Calculated properties

ordered Cd0.75Zn0.25Se in Cm
functional: PET-OMAD-S+D3(BJ) (machine-learned potential)
cell volume per atom: 25.8 Å³ per atom

AgHF2 in R-3m
functional: DFT (PBEsol)
cell volume per atom: 13.9 Å³ per atom

ordered Ge0.5Si0.5O2 in P321
functional: SevenNet-l3i5 (machine-learned potential)
cell volume per atom: 17.2 Å³ per atom

ScVAl2 in Pmmm
functional: MACE-MPA-0 (machine-learned potential)
cell volume per atom: 16.6 Å³ per atom